Calculated properties

PBEsol gives a (110)-oriented MnCoGa surface (I4mm, #107) (8.3-Å-thick slab) a density of states within about 0.2 eV of the Fermi level of 0.491 states/eV per atom, a spin polarisation near the Fermi level of 40.14 % and a largest spin moment on one atom of 3.276 μB.
r²SCAN gives a (10-10)-oriented SrMg2Au4Al surface (R-3m, #166) (5.2-Å-thick slab) a density of states within about 0.2 eV of the Fermi level of 0.400 states/eV per atom.
PBEsol predicts that a (100)-oriented YbNi2Si2 surface (I4/mmm, #139) (5.8-Å-thick slab) has a density of states within about 0.2 eV of the Fermi level of 1.483 states/eV per atom.
optPBE-vdW predicts that a (101)-oriented WMo9 surface (P4/mmm, #123) (9.2-Å-thick slab) (remark: doubtful) has a density of states within about 0.2 eV of the Fermi level of 0.828 states/eV per atom.
HSE06 predicts that the (100) surface of Cu2InSn (Pmmn) (8.2 Å film) (remark: doubtful) has a density of states within about 0.2 eV of the Fermi level of 0.363 states/eV per atom.
PBEsol gives a film with its surfaces parallel to the (110) planes of CaLaS2 (approximately 12 Å thick, {100} in cubic notation, with magnesium replacing the outermost calcium) a density of states within about 0.2 eV of the Fermi level of 0.401 states/eV per atom.
r²SCAN predicts that FePd4 (I4/m, #87) has a density of states within about 0.2 eV of the Fermi level of 0.848 states/eV per atom, a spin polarisation near the Fermi level of -72.02 % and a largest spin moment on one atom of 3.477 μB.
r²SCAN gives a (010)-oriented ScZrGe4 surface (Amm2, #38) (3.8-Å-thick slab) a density of states within about 0.2 eV of the Fermi level of 0.358 states/eV per atom.
r2SCAN+D3(BJ)-ATM gives a (010)-oriented CaMg5Ag2 surface (Immm, #71) (4.3-Å-thick slab) a density of states within about 0.2 eV of the Fermi level of 0.778 states/eV per atom.
HSE06 predicts that a (11-20)-oriented La2RhSe surface (R-3m, #166) (4.1-Å-thick slab) has a density of states within about 0.2 eV of the Fermi level of 0.474 states/eV per atom.
HSEsol gives Sc3Zn2In (P4/mmm, #123) a density of states within about 0.2 eV of the Fermi level of 0.453 states/eV per atom.
r²SCAN gives CaRuSn (P4/nmm) a density of states within about 0.2 eV of the Fermi level of 0.347 states/eV per atom.
vdW-DF3-opt2 gives a (11-20)-oriented Sc4InSnC2 surface (P-6m2, #187) (5.0-Å-thick slab) (remark: doubtful) a density of states within about 0.2 eV of the Fermi level of 0.392 states/eV per atom.
HSE06 predicts that Si2Te3 (P-31m, #162) has a density of states within about 0.2 eV of the Fermi level of 0.318 states/eV per atom.
PBEsol gives the (110) surface of LaRhP (I41md) (4.3 Å film) a density of states within about 0.2 eV of the Fermi level of 0.648 states/eV per atom.
r2SCAN+SOC predicts that a (110)-oriented RhPt5 surface (P4/mmm, #123) (3.9-Å-thick slab) (remark: doubtful) has a density of states within about 0.2 eV of the Fermi level of 1.593 states/eV per atom.
BEEF-vdW gives a (001)-oriented BaIrP surface (Cmce, #64) (15.4-Å-thick slab) a density of states within about 0.2 eV of the Fermi level of 0.846 states/eV per atom.
LDA gives a (110)-oriented ScZrAl surface (I4mm, #107) (11.1-Å-thick slab) a density of states within about 0.2 eV of the Fermi level of 1.107 states/eV per atom.
PBEsol gives Y2ScAu (Imm2) a density of states within about 0.2 eV of the Fermi level of 1.040 states/eV per atom and a mean Fermi velocity of 2.585 10⁵ m/s.
r²SCAN gives the (001) surface of TiRuO4 (P21/c) (7.3 Å film) a density of states within about 0.2 eV of the Fermi level of 0.417 states/eV per atom.
PBEsol predicts that Ta5Nb4Pd (P4/mmm, #123) has a density of states within about 0.2 eV of the Fermi level of 1.054 states/eV per atom, a shear modulus (Hill average) of 54.15 GPa, a Young's modulus (Hill average) of 149.0 GPa, an elastic constant C11 of 283.0 GPa, an elastic constant C12 of 166.6 GPa and an elastic constant C13 of 156.2 GPa.
optB86b-vdW gives a (110)-oriented TaPdZn2 surface (P4/mmm, #123) (10.1-Å-thick slab) a density of states within about 0.2 eV of the Fermi level of 0.603 states/eV per atom.
PBEsol predicts that a (001)-oriented Rh8Co surface (I4/mmm, #139) (3.7-Å-thick slab) (remark: not the ground state) has a density of states within about 0.2 eV of the Fermi level of 2.088 states/eV per atom, a spin polarisation near the Fermi level of -13.54 % and a largest spin moment on one atom of 1.840 μB.
HSE12 predicts that the (11-20) surface of Nb3WC4 (R-3m) (7.8 Å film) has a density of states within about 0.2 eV of the Fermi level of 0.308 states/eV per atom.
WC predicts that MgTi2Mo (P4/mmm, #123) has a density of states within about 0.2 eV of the Fermi level of 1.071 states/eV per atom and a mean Fermi velocity of 2.554 10⁵ m/s.
PBEsol predicts that the (001) surface of LaIrGe2 (Cmcm) (6.6 Å film) has a density of states within about 0.2 eV of the Fermi level of 0.515 states/eV per atom.
HSE12 gives a (11-20)-oriented Zr3NbC2N2 surface (R-3m, #166) (6.4-Å-thick slab) a density of states within about 0.2 eV of the Fermi level of 0.316 states/eV per atom.
r²SCAN predicts that a film with its surfaces parallel to the (010) planes of La3Bi7 (t ≈ 13 Å, outermost Bi atoms replaced with Sn) (remark: doubtful) has a density of states within about 0.2 eV of the Fermi level of 0.665 states/eV per atom.
PBEsol gives the (10-10) surface of BaPt3 (R-3m) (7.9 Å film) (remark: doubtful) a density of states within about 0.2 eV of the Fermi level of 0.825 states/eV per atom.
HSE06 gives a (100)-oriented RuNbO4 surface (P-42_1m, #113) (7.2-Å-thick slab) a density of states within about 0.2 eV of the Fermi level of 0.316 states/eV per atom.
PBEsol predicts that the (11-20) surface of Sc2PAs (R-3m) (7.5 Å film) has a density of states within about 0.2 eV of the Fermi level of 0.232 states/eV per atom.
r²SCAN predicts that a film with its surfaces parallel to the (100) planes of Pt4Ni5 (film thickness ~8 Å, {110}-oriented with respect to the parent cubic axes) has a density of states within about 0.2 eV of the Fermi level of 0.858 states/eV per atom, a spin polarisation near the Fermi level of -55.75 % and a largest spin moment on one atom of 1.049 μB.